DFT results

| crystal | space group | case | functional | calculated VBM–CBM gap [eV] | experimental value |
|---|---|---|---|---|---|
| Cd2Zn3Te5 | I-4m2 | on the lattice of Mg2Zn3Te5 | LDA | 1.08 | Cd0.4Zn0.6Te (alloy, zinc blende, F-43m): optical gap 1.7 eV (film, direct; thermally evaporated, annealed at 400 C in Ar, UV-VIS-NIR spectroscopy) |
| CaScZnGa | F4̄3m | - | HSE06 | 0.00 | - |
| ScZrRuIr | F4̄3m | - | sX-LDA | 0.00 | - |
| Na₂HgSe₂ | I4/mmm | under biaxial strain of +1.6% in the (001) plane, other dimensions fixed | HSE06 | 2.01 | - |
| ordered Mg₀.₅Hg₀.₅O | R3̄m | pressurized to 16 GPa | MS0 | 1.84 | - |
| Pd2InF8 | C2/m | - | r2SCAN | 0.00 | - |
| Sr₂SbBr | R3̄m | - | DD-RSH-CAM+SOC | 1.82 | - |
| Cd₂HgZnS₄ | R3m | - | PBEsol | 0.56 | - |
| Ru3As7P5 | P1 | - | rev-vdW-DF2 | 0.65 | - |
| ordered Mg₀.₇₅Hg₀.₂₅O | P6̄m2 | - | CAM-B3LYP | 4.06 | - |
| FeCu₄S₄ | I4̄2m | pressurized to 1.5 GPa | HSE06 | 0.00 | - |
| BaSr₂Ca₃ | P4/mmm | - | MS-PBEl | 0.00 | - |